We ran r²SCAN+rVV10 on Gd-doped, O-deficient tetragonal Hf0.5Zr0.5O2 (P42/nmc) with Gd on 12.5% of cation sites and compensating vacancies on 3.12% of O sites (εxx = εyy = 0% referred to the polar phase's (111) plane, this phase's own lowest-energy orientation, one SQS realization, Hf14Zr14Gd4O62) (remark: the tetragonal cell is distorted, and is tetragonal only on average; nearer to cubic than to tetragonal) and found that its V per cation is 34.06 Å^3 and its mean of the two in-plane normal stresses (positive in tension) is 1.9 GPa. When the reaction H2* → 2 H* on Si-terminated hexagonal MoSi2(10-11) is calculated with r²SCAN+rVV10//rev-vdW-DF2 (remark: not checked against measurements), the ΔE of reaction with adsorbates at infinite separation is -1.06 eV. We ran r²SCAN+rVV10 on the Ruddlesden–Popper (RP) compound Ca2ZrO4 ((001) epilayer with 0% biaxial strain, Pbca structure) (remark: not checked against measurements) and found that its O character of the VBM is 0.94, its Ca character of the VBM is 0.05, its CBM Zr fraction is 0.81, its CBM Ca fraction is 0.14 and its CBM O fraction is 0.05. We ran ωB97M-V//r²SCAN+rVV10 on the reaction SiMe2Cl2 → SiC2H6Cl* + Cl* (SiMe2Cl2 = dichlorodimethylsilane) on amorphous Si3N4, surface groups: 4.3 NH2/nm² + 4.3 NH/nm² (lateral cell area: 1.16 nm²) (remark: not checked against measurements; its edge-sharing tetrahedra may be unusually reactive; one patch of a glass that a learned potential made; the slab has a lower form) and found that its reaction energy with the products still adsorbed, referenced to the separated reactants is -0.81 eV. We ran RPBE//rev-vdW-DF2 on the formation of CHC* and adsorbed atomic carbon from CHCC* on silicon-terminated PtSi(011) in the b < a < c cell setting (remark: the surface itself rearranges) and found that its activation energy from the adsorbed reactant is 2.70 eV. We ran HSE06 on host Hf-O bond close to the interface of an amorphous HfO2 film on amorphous In3GaZn2O8 (1.7 Å into the amorphous HfO2 from interface 1, total charge 0, reaction: among the atoms of Hf-O + H2, a step that breaks Zn-O and H-H and forms In-H, Zn-O and O-H) (remark: one path at one site in one model; not checked against measurements) and found that its ΔE_rxn is -0.23 eV. When the decomposition of surface-bound Al(C2H5)Cl2 to surface-bound AlCl2 and C2H5 on aluminum-terminated Al3Ta(110) is calculated with optB88-vdW//rev-vdW-DF2 (remark: this method puts whole depositions too far uphill), the ΔE of reaction with adsorbates at infinite separation is 0.61 eV. We ran r²SCAN with spin–orbit coupling on Ba3Ge5 (Cmcm) (r2SCAN structure, axes b < a < c) and found that its specific Sharvin conductance, (111) plane is 0.207 ×10¹⁵ S/m². We ran LDA on yttrium-doped Al0.67Sc0.33N, hexagonal BN-like polymorph with planarity enforced, 8.33% cation-site doping (lattice-matched in plane to wurtzite (0001), biaxially strained by 0%, one SQS supercell (Al28Sc16Y4N48)) (remark: not checked against measurements) and found that its film energy relative to the wurtzite-type film is 173.4 meV per formula unit. When Fe on Ge's site in α-quartz GeO2 (P3121) is calculated with r2SCAN, the nearest-neighbour Fe–O distance, charge state -1 is 1.85 Å and the off-centre displacement of the Fe atom at charge -1 is 0.10 Å. When gaseous Sn(OH)(dmap)⁺ (doublet, cation of: (1-dimethylamino-2-propoxo)(hydroxo)tin) is calculated with ωB97X-D3(BJ), the center-to-ligand d_min(Sn–O) is 1.944 Å, the longest Sn(center)–O(ligand) distance is 1.954 Å, the interatomic distance d(Sn-N) is 2.215 Å, the smallest N–Sn–O bond angle is 85 °, the θ_max(N–Sn–O) is 97 ° and the O–Sn–O angle is 112 °. When the initially bare monoclinic HfO2 (-111) surface after exchanging 5.3 O nm⁻² for 2 Cl apiece (lateral cell area of 1.31 nm²) is calculated with HSE06//r²SCAN+rVV10 (remark: a rebuilt layer, which a real surface needn't reach), the VBM position of the slab on the absolute vacuum scale is -8.86 eV and the E_CBM − E_vac of the slab is -4.36 eV.